Computed values

ωB97M-V//r2SCAN+rVV10 predicts that AlMe2Cl adsorbed on Si(111), with one H on each top Si atom (coverage 0.87 per nm², intact) (remark: not checked against measurements) has an adsorption energy relative to ½ [AlMe2Cl]2 of 0.20 eV.

HSE06-D3(BJ)//r2SCAN+rVV10 gives the reaction P2(g) → P2* (adsorption of a growth species) on unpassivated, adsorbate-free Ge(001) surface, 2×1 (periodic surface cell, 2.56 nm²) (remark: not checked against measurements) an adsorption energy E(surface + adsorbate) − E(surface) − E(free adsorbate) of -2.56 eV.

BEEF-vdW on rescaled rev-vdW-DF2 geometries gives F adsorbed on Ru(0001) (lowest-energy site at a coverage of 1.7 F/nm²) (remark: the same calculation in rev-vdW-DF2 missed its lab check on pure metals) an adsorption energy (F taken from gaseous HF minus ½ H2, negative if exothermic) of -0.39 eV.

r2SCAN+rVV10 gives α-cristobalite SiO₂(101) with 4.9 Si-H per nm² and adsorbed AlCl₃ (0.61 intact molecules per nm²) (remark: not checked against measurements) an adsorption energy using one-half the total energy of free Al₂Cl₆ as the zero of -0.25 eV.

rev-vdW-DF2 on r2SCAN+rVV10 geometries predicts that one Ne atom on free-standing monolayer h-BN with a single N vacancy (the relaxed defect's two sides differ, and one is called the upper) (remark: r2SCAN+rVV10 missed its lab check on the few such cases measured) has an adsorption energy (in its physisorption well on the upper side, negative if bound) of -0.040 eV.

HSE06-D3(BJ)//r2SCAN+rVV10 gives the reaction GaCH3(g) → GaCH3* (adsorption of a growth species) on H-covered (0001) surface of AlN (H adatoms at 0.75 per surface atom, 1.00 nm² cell) (remark: not checked against measurements) an adsorption energy E(surface + adsorbate) − E(surface) − E(free adsorbate) of -2.99 eV.

rev-vdW-DF2//r2SCAN+rVV10 predicts that a substrate-free MoS₂ monolayer with sulfur vacancies on 1/16 of its top-face S sites and adsorbed AlCl₃ (0.72 intact molecules per nm²) (remark: not checked against measurements) has an adsorption energy using one-half the total energy of free Al₂Cl₆ as the zero of -0.16 eV.

BEEF-vdW on rescaled rev-vdW-DF2 geometries gives C adsorbed on Rh(111) (lowest-energy site at a coverage of 1.8 C/nm²) (remark: the same calculation in rev-vdW-DF2 missed its lab check on pure metals) a C adsorption energy relative to gas-phase CH₄ − 2 H₂ (negative = exothermic) of 1.53 eV.